Calculated properties

crystal	space group	system	theory	remark	density of states within about 0.2 eV of the Fermi level [states/eV per atom]
Ti2NbZn3	P4/mmm	(110) surface, 7.9 Å film	PBEsol	-	1.114
intermetallic InSn(11-20) surface	No. 187	4.9-Å-thick slab	HSE06	doubtful	0.547